formula; space group; case; theory; remark; result
nickel germanide; -; (10-10) surface slab, ca. 10 Å thick, outermost nickel exchanged for cobalt; LDA; -; density of states N(E) averaged over approximately EF ± 0.2 eV 0.753 states/eV per atom
Ti4Fe; I4/m, tetragonal; (100) surface plane, thickness t = 3.5 Å; LDA; -; density of states N(E) averaged over approximately EF ± 0.2 eV 1.236 states/eV per atom
Ag2InSe2S; Cc, monoclinic; (010) surface plane, thickness t = 6.2 Å; LDA; -; density of states N(E) averaged over approximately EF ± 0.2 eV 0.797 states/eV per atom
MoReSe4; Pmmn, orthorhombic; two-dimensional crystal, 2-layer; LDA; -; density of states N(E) averaged over approximately EF ± 0.2 eV 0.489 states/eV per atom
Nb5Al3; I4/mcm; (101) surface, 11.3 Å film; r2SCAN+D3(BJ)-ATM; -; density of states N(E) averaged over approximately EF ± 0.2 eV 0.822 states/eV per atom
TaMoS2Se2; P2/m, monoclinic; two-dimensional crystal, layer count 1; r2SCAN+D3(BJ); -; density of states N(E) averaged over approximately EF ± 0.2 eV 0.466 states/eV per atom
Ti3Ga; Pmmn, orthorhombic; -; r2SCAN+rVV10+SOC; -; density of states N(E) averaged over approximately EF ± 0.2 eV 0.760 states/eV per atom
SrMg5In6; Cmmm, orthorhombic; (010) surface plane, thickness t = 21.2 Å; vdW-DF3-opt2; doubtful; density of states N(E) averaged over approximately EF ± 0.2 eV 0.513 states/eV per atom
Ti3WRu2; -; (110) surface slab, ca. 9 Å thick, outermost ruthenium exchanged for platinum; r2SCAN; -; density of states N(E) averaged over approximately EF ± 0.2 eV 0.918 states/eV per atom
Mg4PdAl; -; (100) surface slab, ≈10-Å-thick layer; HSE06; doubtful; density of states N(E) averaged over approximately EF ± 0.2 eV 0.373 states/eV per atom
UPdGa; P-62m; -; r2SCAN; -; "density of states N(E) averaged over approximately EF ± 0.2 eV 0.864 states/eV per atom; spin polarization ratio near the Fermi energy 43.83 %; largest atomic spin magnetic moment 2.277 Bohr magnetons"
CrFe2Pd8; C2/m, monoclinic; (100) surface plane, thickness t = 13.2 Å; PBEsol; not the ground state; "density of states N(E) averaged over approximately EF ± 0.2 eV 1.107 states/eV per atom; spin polarization ratio near the Fermi energy 5.56 %; largest atomic spin magnetic moment 3.360 Bohr magnetons"